First-principles data

We ran HSE06, with r2SCAN's spin-orbit correction on cesium lead zinc oxide (Cs8Pb7ZnO12) (space group R3) (light: 450, lifetime: 1, gap: HSE06, bands: semilocal) and found that its calculated band-gap energy (E_g) in the PV cell is 2.17 eV.